{"formula": "polar orthorhombic Hf0.5Zr0.5O2 (space group 29) with cation-site Y at 6.25% and compensating O vacancies on 1.56% of the O sublattice", "case": "(111) film at +1% biaxial strain, one quasi-random Hf15Zr15Y2O63 cell", "xc": "PBEsol", "remark": "not checked against measurements", "lattice constant a [Å]": 5.270, "lattice constant b [Å]": 5.071, "lattice constant c [Å]": 5.105}